DFT results

When the (001) surface plane of rock-salt niobium carbide (11.2 Å thick) is calculated with r²SCAN (remark: doubtful: it includes the strain energy of another functional's geometry), the surface energy is 1.55 J m-2. In the lab, NbC (Fm-3m) shows a mean surface energy of 2.35 J/m².
When PbCdMg2F8 (I4/mmm) is calculated with PBEsol, the cell volume per atom is 12.5 Å3/atom.
We ran HSE03 on the (11-20) surface of MgZnO2 (P3m1) (8.2 Å film) and found that its calculated band gap is 3.36 eV. As measured, Mg0.5Zn0.5O (alloy) has a band gap of 4.5 eV (film, metastable solid solution).
When the Sb_Si defect in cubic perovskite strontium metasilicate (substitution level 1/8) is calculated with r²SCAN+D4, the total magnetic moment per cell is 0.926 μ_B and the largest atomic spin magnetic moment is 0.322 μ_B.
When W substituting for Hf (12-fold site) in Ca3Hf3Al2C2 (P-4m2) (16.7% W) is calculated with PBE, the lattice constant a is 4.611 Å, the c is 9.395 Å, the ⟨dNN⟩ (dopant site, 2-fold coordination) is 2.182 Å and the atomic volume change ΔΩ/Ω0 is -2.762 %.
We ran PBE on the (111) surface plane of L12 MnPt3 (Pm-3m) (4.5 Å thick) and found that its surface energy is 1.64 J m-2.
When a neutral Tl interstitial in TlAlPAs (P3m1) (36-atom cell, from the pure elements) is calculated with PBE (remark: doubtful: it includes the strain energy of another functional's geometry), the formation energy is 2.60 eV.
We ran PBEsol on the Cd_In defect in AlInCO (P3m1) (substitution level 1/9) and found that its lattice constant a is 3.407 Å, its c is 5.438 Å, its ⟨dNN⟩ (dopant site, 4-fold coordination) is 2.275 Å and its atomic volume change ΔΩ/Ω0 is -0.045 %.
We ran MACE-MPA-0 (machine-learned potential) on the neutral Vac_Si defect (site 9 of 11) in Ge3Si11 (R3m) (42-atom supercell, Si-rich conditions) and found that its formation energy is 2.15 eV.
When the (110) surface plane of rutile germanium dioxide (12.5 Å thick) is calculated with PBEsol, the surface energy is 1.01 J m-2.
We ran PBEsol on the Zn_Bi defect in a sheet of bismuth oxybromide (substitution level 1/8) (remark: doubtful: the moment doesn't fit the electron count, so bands are partly filled on this k-mesh) and found that its total magnetic moment per cell is 0.783 μ_B and its largest atomic spin magnetic moment is 0.063 μ_B.
We ran PBEsol on the (100) surface of TaNbAsP (Imm2) (10.1 Å film) and found that its surface energy is 2.68 J m-2.